Calculations on ZnAg₂GeS₂Te₂ (Fmm2) with HSE06 hybrid DFT yield a cell volume per atom of 26.1 Å³/atom.
With HSE06 hybrid DFT, we obtain for Sn₂PbMgTe₄ (P2/m) (+4.5% (001) biaxial strain) a cell volume per atom of 32.7 Å³/atom.